{"compound": "otherwise uncovered Si0.5Ge0.5(001)-2×1, commensurate with the silicon lattice at −2.0% strain", "system": "reaction SnH2* → SnH* + H* (decomposition of an adsorbed fragment; the group's H moves to a surface Si atom that is two bonds from its site) bridging the two atoms of one dimer (Si and Si), lateral cell area of 2.36 nm²", "method": "r2SCAN+rVV10", "remark": "one random arrangement of the alloy", "formed H-Si bond length in the final state (FS) [angstrom]": 1.49}